{"formula": "Hg₆S₂Te₃Se", "sg": "P1", "xc": "r2SCAN meta-GGA", "highest zone-center phonon frequency of the computed cell [cm-1]": 250.8, "alloy formation enthalpy from the Cmc21 parent compounds Hg₃SSe₂ and Hg₃STe₂ [meV per atom]": 3.147}
{"formula": "Zn₃Y₂Mn", "sg": "P4/mmm", "xc": "PET-OMat-S (machine-learned potential)", "highest zone-center phonon frequency of the computed cell [cm-1]": 178.0}
{"formula": "Mg₃BeH₄F₄", "sg": "C2", "xc": "r2SCAN meta-GGA", "highest zone-center phonon frequency of the computed cell [cm-1]": 1909}
{"formula": "Pd2AgGa", "sg": "P4/mmm", "xc": "SevenNet-l3i5 (machine-learned potential)", "highest zone-center phonon frequency of the computed cell [cm-1]": 217.5}
{"formula": "NaZnCdGaO₄", "sg": "I4̄", "xc": "HSE06 hybrid DFT", "highest zone-center phonon frequency of the computed cell [cm-1]": 658.4, "alloy formation enthalpy from the I4̄2m parent compounds NaCd₂GaO₄ and NaZn₂GaO₄ [meV per atom]": -5.315}
{"formula": "ZnCd₃S₂Se₂", "sg": "Cm", "xc": "HSE06 hybrid DFT", "highest zone-center phonon frequency of the computed cell [cm-1]": 279.9, "alloy formation enthalpy from the Cm parent compounds Cd₂SSe and Zn₂SSe [meV per atom]": 14.58}
{"formula": "CsHO", "sg": "Cmc2₁", "xc": "r2SCAN meta-GGA", "highest zone-center phonon frequency of the computed cell [cm-1]": 3625}
{"formula": "LiCu₂VS₄", "sg": "P4̄2m", "xc": "r2SCAN meta-GGA", "highest zone-center phonon frequency of the computed cell [cm-1]": 480.3}
{"formula": "Cs₂SeF₂BrCl₃", "sg": "Fmm2", "xc": "r2SCAN meta-GGA", "highest zone-center phonon frequency of the computed cell [cm-1]": 449.2}
{"formula": "Na₄ZnP₂", "sg": "R3̄m", "xc": "HSE06 hybrid DFT", "highest zone-center phonon frequency of the computed cell [cm-1]": 417.5}
{"formula": "Cs₃H₂I", "sg": "P3̄m1", "xc": "DFT (PBEsol)", "highest zone-center phonon frequency of the computed cell [cm-1]": 619.0}
{"formula": "RaAlInBr6", "sg": "R3", "xc": "PET-MAD-S 1.6+D3(BJ) (machine-learned potential)", "highest zone-center phonon frequency of the computed cell [cm-1]": 370.0, "alloy formation enthalpy from the R3 parent compounds RaIn₂Br₆ and RaAl₂Br₆ [meV per atom]": -9.743}